Calculated properties

r2SCAN+rVV10 predicts that InGeTe3 [P2_1/m] (remark: elastically unstable) has a volumetric mass density of 6.13 g/cm³.